Simulation summary

With r2SCAN meta-GGA, we obtain for a molybdenum-for-aluminum substitution in AlGa₃P₄ [No. 215] (ordered alloy) a Mo–P nearest-neighbour bond length for charge +1 of 2.38 Å, a displacement of Mo from the lattice site in charge state +1 of 0.01 Å, a Mo–P nearest-neighbour bond length for charge 0 of 2.36 Å, a displacement of Mo from the lattice site in charge state 0 of 0.01 Å, a Mo–P nearest-neighbour bond length for charge -1 of 2.34 Å and a displacement of Mo from the lattice site in charge state -1 of 0.00 Å. Calculations on Mo on In's site in InAl3P4 [P-43m] (an ordered alloy) with r2SCAN meta-GGA yield a Mo–P nearest-neighbour bond length for charge +1 of 2.40 Å, a displacement of Mo from the lattice site in charge state +1 of 0.01 Å, a Mo–P nearest-neighbour bond length for charge -1 of 2.38 Å and a displacement of Mo from the lattice site in charge state -1 of 0.01 Å.